Simulation summary

Formula	Symmetry	Theory	Remark	top zone-centre optical mode [cm-1]
monoclinic Sn₂CSiO₈	C2	MACE-MPA-0+D3(BJ) (machine-learned potential)	doubtful: it relaxed to a cell whose proportions differ from the given one's by over 8%; without LO-TO splitting	1004